DFT results

formula  space group  system  theory  remark  result
TiSi  Pnma  Ge migration by the vacancy mechanism, on Si's site, paired with a vacancy of Si, axes b < c < a  DFT-r2SCAN  not checked against measurements; activation energies built on it missed their lab check  energy barrier for migration parallel to [100] 3.22 eV; upper-bound activation energy for migration in three dimensions 3.25 eV; E_saddle,max (solute hops) − E_min (solute–vacancy pair) 2.79 eV
bixbyite In2O3  Ia-3  Rh on In's site, charge +2, spin 1, on the In site with 6 O at a mean 2.18 Å, about Ci symmetry, nucleus: In with 6 O at 2.10 to 2.39 Å, 3.37 Å from the atom with the most spin, mean of 2 alike  DFT-HSE06  the isotropic part lacks core polarization  smallest-magnitude principal component of the indium-115 hyperfine interaction 2.77 MHz; principal ¹¹⁵In hyperfine coupling constant of intermediate magnitude -6.10 MHz; largest-magnitude principal value of the ¹¹⁵In hyperfine tensor -7.68 MHz
tantalum at the Σ7 (321)[1̄11] symmetric tilt grain boundary in fcc copper  -  A = 0.96 nm² per solute  DFT-PBEsol  only its sign in r2SCAN was checked against measurements  effect of solute on work of separation, per solute atom, Rice-Wang (positive = cohesion-enhancing, negative = embrittling), ground-state solute site on either fracture surface 0.32 eV
gas-phase ion-pair formation e⁻ + BMe2(dmae) → BMe2⁺ + dmae⁻ + e⁻  -  dmae: 2-dimethylaminoethoxo  ωB97M-V//ωB97X-D3(BJ)  not checked against measurements  minimum energy thermochemically required for the reaction at 0 K 10.11 eV
rutile stannic oxide  P4₂/mnm, No. 136  substitutional calcium on the tin site (Ca_Sn), most stable geometry for each charge state  DFT-HSE06  not checked against measurements  shift of the defect formation energy on -1.5% hydrostatic volume change, q = -2, Fermi level pinned at the valence band maximum 245 meV; shift of the defect formation energy on +1.5% hydrostatic volume change, q = -2, Fermi level pinned at the valence band maximum -242 meV; formation enthalpy change of the defect in charge state -2 with -2% equibiaxial strain in the (001) plane, Fermi energy at the valence-band edge 400 meV; formation enthalpy change of the defect in charge state -2 with +2% equibiaxial strain in the (001) plane, Fermi energy at the valence-band edge -354 meV; change in defect formation energy at -1% strain under uniaxial stress along [100], charge state -2, Fermi level at the VBM 44 meV; change in defect formation energy at +1% strain under uniaxial stress along [100], charge state -2, Fermi level at the VBM -38 meV
pristine anatase TiO₂(101)  -  surface Ti atom (bonded to 5 O, and to F of the adsorbate; 0.8 Å below the adsorbate-free surface's top heavy atom) beside intact adsorbed hexafluoroacetylacetone (enol), areal coverage of 0.86 per square nanometer  r2SCAN on r2SCAN+rVV10 geometries  at best metastable, as a reacted form is lower; less sure, as electrons probably drifted into a level that the hole pulls down  QTAIM charge of Ti in the presence of the core hole, including the hole's charge 2.07 e
cubic yttria  -  oxygen–yttrium divacancy (V_O–V_Y), charge 0, spin 1/2, on the Y site with 6 O at a mean 2.28 Å, about C1 symmetry, nucleus: O with 3 Y at 2.18 to 2.21 Å, 3.18 Å from the atom with the most spin  DFT-HSE06  this charge is never the stable one  p-orbital spin population in the atom's PAW sphere 0.023 electrons
polar orthorhombic hafnia  Pca2₁, No. 29  substitutional indium on the hafnium site (In_Hf), M_tot = 0 μ_B at q = -1, M_tot = 1 μ_B at q = -2  DFT-r2SCAN  one charge is never the lowest (negative U); one charge would lose its carrier to a band; such energies were too low in their lab check  vertical absorption energy for exciting an electron from the defect at charge -2 to the conduction band 0.53 eV; vertical emission energy for radiative hole capture at charge state -2 4.40 eV